Computed values

formula; space group; case; functional; remark; result
elementary step CH2OH* + * → CHOH* + H* on Al3Ti(110) with Al termination; -; -; r2SCAN+rVV10//rev-vdW-DF2; the same calculation in rev-vdW-DF2 missed its lab check; activation barrier from the adsorbed reactant 1.08 eV
3R-MoS2; No. 160; Fe-on-Mo substitution; r2SCAN+rVV10 with HSE06 band edges; "a further charge may be stable; a charge may not be stable; this method missed its lab check"; lowest stable charge -2 e
Ga dangling bond (backed by two As and one O) with Si in place of the Ga near the interface of Al2O3 on cation-terminated In0.5Ga0.5As(001); -; 0.4 Å inside In0.5Ga0.5As from interface 1, the cation-terminated top In0.5Ga0.5As (001) surface capped by Al2O3; TASK; "one site in one model; one charge is only metastable; a nearby site is lower; a lower state of another sort isn't counted; the same calculation in HSE06 missed its lab check"; transition level above valence band of In0.5Ga0.5As (0/-2) 1.44 eV
m-HfO2; -; Se-on-O substitution, O site with 3 Hf ligands, mean bond length 2.08 Å, net spin moment 0 μB when the charge is +2 and 1 μB when it is +1; r2SCAN + one-dimensional multiphonon theory with HSE06 coupling; "it has rearranged away from the named sites; one charge is never the lowest (negative U); from an extrapolated curve; other routes probably dominate; depends on where the coupling is taken; such values missed their lab check badly, and real capture can be far faster"; direct multiphonon capture cross-section at 300 K (electron capture at charge +2) 1.4e-15 cm²
monoclinic InGaZnO4; No. 10; Cr-on-Ga substitution, ordered-cation model, N↑ − N↓ equivalent to 2 μB at q = +1 and 3 μB at q = 0; HISS; such barriers missed their lab check, and real ones can be far lower; "classical capture barrier from the configuration-coordinate curves (electron capture at charge +1) 0.02 eV; Marcus capture barrier (electron capture at charge +1) 0.03 eV; classical capture barrier from the configuration-coordinate curves (hole capture at charge 0) 0.09 eV; Marcus capture barrier (hole capture at charge 0) 0.06 eV"
Mg-Zr co-doped wurtzite AlN with 8.33% Mg and 8.33% Zr on the cation sites; -; (0001) film, equibiaxial strain -3%, one SQS realization (Al40Mg4Zr4N48), single polarization domain; PBEsol; not checked against measurements; "elastic constant C11 368 GPa; elastic constant C12 172 GPa; elastic constant C13 121 GPa; elastic constant C33 357 GPa; elastic constant C44 80 GPa"
an isolated pair of neutral He and Cs atoms; -; lowest electronic state found, relative to the separate atoms; scalar-relativistic CCSD(T); not checked against measurements; "interaction energy (2.8 Å apart) 0.164 eV; interaction energy (3 Å apart) 0.118 eV; interaction energy (3.25 Å apart) 0.084 eV; interaction energy (3.5 Å apart) 0.062 eV"
Ga-Zn-O in the amorphous phase (Ga:Zn at. ratio 1:2); -; Zn atom (bonded to 4 O at 1.89 to 2.08 Å), melt-quench model no. 1, without defects; HSE06 on r2SCAN geometries; "such values missed their lab check; a learned potential made the glass"; quadrupole coupling C_Q of ⁶⁷Zn 18.0 MHz
reaction SiCl2SiCl3* → SiCl3* + SiCl2* on Si-terminated tetragonal MoSi2(112) precovered with 7.3 N per nm²; -; 1.24 nm² of surface per periodic cell; RPBE//rev-vdW-DF2; "the surface itself rearranges; the layer has a lower arrangement that the search missed; may include a further rebuilding of the surface; a lower path, on which other bonds change too, may exist"; activation barrier from the adsorbed reactant 1.80 eV
the gas-phase dissociation ScH(OMe)2⁻ → Sc(OMe)2⁻ + H; -; -; ωB97M-V//ωB97X-D3(BJ); not checked against measurements; dissociation energy at 0 K 2.75 eV
β-Si3N4(0001) (6.0 NH2/nm², 6.0 NH/nm²); -; "surface N atom (bonded to Si, and to Mo of the adsorbate; accepting an H bond from N; level with the adsorbate-free surface's top heavy atom) beside the adsorbed product of the step N-H* + MoCl5 → N-MoCl4* + HCl, θ = 0.67 nm⁻²"; r2SCAN on r2SCAN+rVV10 geometries; the product may have lower forms; "Bader charge of N (ground state) -1.42 e; Bader charge of N (with the core hole, counting its charge) -1.22 e"
reaction NiCp(NO)* + H* → Ni(NO)* + CpH* on Al/Ni-terminated NiAl(110); -; -; harmonic transition-state theory on r2SCAN+rVV10//rev-vdW-DF2; "the same calculation in rev-vdW-DF2 missed its lab check on barriers; the saddle is only one stage's, and another may be higher; DFT didn't follow the whole path"; "log10 of the forward rate constant in s⁻¹ (200 °C, per site at unit coverages) -13.3; log10 of the forward rate constant in s⁻¹ (300 °C, per site at unit coverages) -8.5; log10 of the forward rate constant in s⁻¹ (400 °C, per site at unit coverages) -5.1; log10 of the backward rate constant in s⁻¹ (300 °C, per site at unit coverages) 6.3"
orthorhombic Si2N2O; No. 36; F-on-O substitution, ground-state structure at each charge state q; HSE06; not checked against measurements; "relaxation volume (charge +1, Fermi level at the valence band top) -0.8 Å³; relaxation volume (charge +1, Fermi level at the conduction band bottom) 8.5 Å³; slope of the formation energy with tensile biaxial strain in the (001) plane (charge +1, Fermi level at the valence band top) 29 meV/%; slope of the formation energy with tensile strain under uniaxial stress along [100] (charge +1, Fermi level at the valence band top) 49 meV/%"
a-TiO2 surface terminated by OH (4.1 nm⁻²), with Ru(dmbd)(CO)2 chemisorbed through loss of CO from Ru(dmbd)(CO)3; -; reaction Ru(dmbd)(CO)2* + H2 → RuH(CO)2(dmbd·H)* (and then RuC8H12O2 leaves to the gas), 10 Pa gas pressure, 1.46 nm² cell; transition-state theory on r2SCAN+rVV10; "not checked against measurements; a lower path may exist; an upper limit; one patch of a glass that a learned potential made; the saddle may be that of another motion"; "log10 of the net rate per site in s⁻¹, ignoring competing reactions (150 °C) -3.5; log10 of the net rate per site in s⁻¹, ignoring competing reactions (250 °C) -1.8; log10 of the net rate per site in s⁻¹, ignoring competing reactions (350 °C) -0.6; log10 of the net rate per site in s⁻¹, ignoring competing reactions (450 °C) 0.3"
cubic Nb; No. 229; slip by 1/2[1-11] on (110), 3% out-of-plane tensile strain, with work against the resulting constant stress counted in the energy; r2SCAN; not checked against measurements; "unstable stacking fault energy (relaxed only along the normal) 585 mJ/m²; fraction of the slip at the energy's maximum (relaxed only along the normal) 0.5; greatest restoring stress (relaxed only along the normal) 6.83 GPa"
amorphous indium gallium zinc oxide with an atomic ratio of In:Ga:Zn = 4:1:1; -; "In atom (neighbours O at 2.08, 2.11, 2.17, 2.21 and 2.25 Å; nearest metal Zn at 3.15 Å; 2.44 Å from the defect) at an O vacancy (charge +2; the missing O was bonded to 3 In and 1 Zn; nearest metals Zn at 2.1 Å, In at 2.4 Å, In at 2.7 Å, In at 2.8 Å and Ga at 3.2 Å)"; r2SCAN; "not checked against measurements; a learned potential made the glass; includes a lasting rearrangement of the glass; without the cell's charged background, about 0.2 eV higher per unit of positive charge; with the core hole its sign may differ"; "initial-state In 1s binding-energy shift (relative to its element's mean in the defect-free film) 0.65 eV; initial-state In 1s binding-energy shift (relative to the same atom without the defect) 0.61 eV"
elementary step CH3C(CH2)NCHC* + * → CH2C(CH2)NCHC* + H* on NiSi2(111) with Si termination; -; -; optB88-vdW//rev-vdW-DF2; the same calculation in rev-vdW-DF2 missed its lab check; activation barrier from the adsorbed reactant 0.71 eV
bare TiN(100); -; "reaction MoCp2H2 → MoH2(C5H5)* + C5H5* (MoCp2H2 = bis(cyclopentadienyl)dihydridomolybdenum) at a full inhibitor layer of butanethiol (bound by BuSH → C4H9S* + ½ H2; 5.6 per nm²), 1.78 nm² cell, gas at 10 Pa"; transition-state theory on rev-vdW-DF2//r2SCAN+rVV10; "not checked against measurements; from a constrained structure, not a true saddle; the final products' energy is unknown; the inhibitors move aside, over an unknown barrier; the reference layer relaxed to a lower form; with estimated vibrations"; "log10 of the net rate per site in s⁻¹, ignoring competing reactions (150 °C) -92.7; log10 of the net rate per site in s⁻¹, ignoring competing reactions (250 °C) -75.2; log10 of the net rate per site in s⁻¹, ignoring competing reactions (350 °C) -63.2"
gaseous C2F5; -; name: pentafluoroethyl radical; B2GP-PLYP-D3(BJ)//ωB97X-D3(BJ); not checked against measurements; "vertical ionization energy 10.73 eV; vertical electron affinity 0.68 eV; anion vertical detachment energy 2.86 eV"
Ir(111)-(2×2)-O (θ = 1/4, fcc sites); -; O atom (bonded to O, and to Ir of the surface) of intact adsorbed O3, θ = 0.98 nm⁻²; PBEsol ΔSCF on r2SCAN+rVV10 geometries; at best metastable, as a reacted form is lower; core-level O 1s binding energy (from the Fermi level, calibrated to one measured line) 530.94 eV
wurtzite Al0.67Sc0.33N with Mg on 12.5% of the cation sites and compensating vacancies on 4.17% of the N sites; -; zero pressure, single Al26Sc16Mg6N46 SQS realization, uniform (no nucleation or domain walls) switching through the layered hexagonal structure; r2SCAN; "not checked against measurements; probably an upper bound"; switching barrier 29.2 meV per formula unit
scission of surface-bound CH3NH into surface-bound CH3 and NH on the Hf/N termination of HfN(100); -; -; rev-vdW-DF2; the program warned about an electronic state; "C-N distance in the transition state (breaking bond) 2.07 Å; magnitude of the transition state's imaginary frequency (rigid slab) 528 cm-1; net Bader charge on the adsorbate in the transition state -1.02 e; zero-point correction to the forward barrier -0.17 eV"
hydrogen at an interstitial site near the interface of nitrided SiO2 with the polar basal faces of 4H-SiC; -; 1.2 Å into the amorphous SiO2 from interface 2, the C face, (000-1), of 4H-SiC against nitrided SiO2, bonded to 1 N at charge +1, bonded to 1 O at charge -1; HSE06; "one site in one model; the H stays a proton, with its electrons on the stack's own atoms; this method missed its lab check"; isotropic C-13 hyperfine coupling of the atom with the most spin (charge state 0) 118.6 MHz
an isolated pair of neutral Be and Ge atoms; -; lowest electronic state found, head-on collision, by centre-of-mass energy; scalar-relativistic Hartree-Fock; not checked against measurements; "distance of closest approach (at 1000 eV) 0.3067 Å; distance of closest approach (at 3000 eV) 0.1856 Å"